Computed values

vdW-DF2 gives orthorhombic BaCd3O4 [Cmmm] (constrained to the BaSr3O4 lattice) an average DOS within approximately ±0.2 eV of the Fermi level of 0.352 states/eV per atom.